DFT results

We ran r2SCAN+U on the (011) surface of Co2FeO4 (Imma) (ending in half a plane of Fe over Co) and found that its lowest empty surface level below the bottom of the conduction band is 0.67 eV and its direction-averaged surface stress (tensile positive) is -0.5 N/m. When the (010) surface of MnSiO3 (C2/c) (ending in MnO2 over Mn) is calculated with r2SCAN+U, the lowest empty surface level below the bottom of the conduction band is 0.10 eV and the direction-averaged surface stress (tensile positive) is 1.7 N/m. We ran r²SCAN on KNaNdNbO<sub>5</sub>(100) (P4/nmm) (2 O termination above KNaNdNbO) (remark: 4f levels left out) and found that its lowest empty surface level below the bottom of the conduction band is 0.42 eV and its direction-averaged surface stress (tensile positive) is -0.4 N/m. We ran r2SCAN+U on monoclinic cerium niobate(110) (CeO termination above O) and found that its lowest empty surface level below the bottom of the conduction band is 0.10 eV and its direction-averaged surface stress (tensile positive) is 1.7 N/m.